DFT results

r²SCAN+U predicts that SrCo7B16O32 in C2, monoclinic has a largest local moment of 2.66 μB, a saturation magnetization of 0.08 T and an E(lowest non-FM order) − E(FM) of -3.4 meV per magnetic atom. r²SCAN+rVV10 predicts that Tl4ZrS4 in P-1 has a ρ_calc of 7.27 g/cm³, an energy above the convex hull of competing phases of -23 meV atom⁻¹ and a cohesive energy of the solid of 4.03 eV/atom. r²SCAN+rVV10 predicts that corundum-type Ti2O3 in R-3c, rhombohedral has an elongation of the Wulff shape of 1.12, an ECS flatness of 1, a Wulff area ratio A_{hkl}/A_total for the dominant form of 53 %, an average surface energy of the equilibrium crystal shape of 1.63 J m-2, a formation energy of a 5 nm nanoparticle of -3.088 eV/atom and a Wulff shape sphericity Ψ of 0.93. r²SCAN+rVV10 gives Sc3SnN2(10-12) surface in P63/mmc, hexagonal an E_vac − E_F of 3.25 eV. DFT (r2SCAN) predicts that the (11-20) surface of MgTi2O4 in R3m has a surface energy per unit area of 1.58 J m-2. DFT (r2SCAN) predicts that CsYW2O8 in C2/c, monoclinic has an enthalpy of formation of -2.75 eV/atom. DFT (r2SCAN) predicts that Ta2Au(0 0 1) surface in P42/mnm, tetragonal has a surface energy per unit area of 2.44 J m-2. hybrid DFT (HSE06) predicts that Sb2TeSe2 in R-3m, rhombohedral has a calculated electronic band gap of 0.73 eV.